Calculated properties

Crystal & Symmetry & Method & Result & observed \\
\hline
triclinic GaCrGeS$_{5}$ & P$\bar{1}$, triclinic & r²SCAN+rVV10 & calculated minimum direct energy gap 1.16 eV & - \\
triclinic Cu$_{5}$RuO$_{4}$ & P$\bar{1}$, triclinic & r2SCAN & volume magnetization μ$_{0M}$ 0.01 T; abs((N_↑ − N_↓)/(N_↑ + N_↓)) at E$_{F}$ 66 % & - \\
Li5Ba4B30 & P4/m & PBEsol & volume per atom 9.9 Å^3/atom & - \\
Cu2SnS3 & Cc & r²SCAN+rVV10 & ρ 4.80 g/cc; energy above the convex hull of competing phases 21 meV atom⁻¹; atomization energy per atom 3.92 eV/atom & density 4.708 g/cm³ (monoclinic, single crystal, X-ray density) \\